First-principles data

rev-vdW-DF2 predicts that atomic Al adsorbed on Al/Co-terminated CoAl(110) precovered with 7.7 Al(CH3) per nm² (periodic surface cell of 0.91 square nanometres) has a smallest bond length between Al of the adsorbate and Co of the surface of 2.46 Å and a shortest adsorbate-surface Al-Al bond length of 2.53 Å.